| Formula | Case | Method | Remark | +2/0 trap level above the valence band edge of 4H-SiC [eV] |
|---|---|---|---|---|
| Sb on Si's site with added H near the interface of nitrided SiO2 on the polar faces of 4H-SiC | 3.1 Å into the 4H-SiC from interface 1 (4H-SiC Si face (0001), SiO2 nitrided) | r2SCAN | one site in one model; its depth differs with its charge; the same calculation in HSE06 missed its lab check | 0.65 |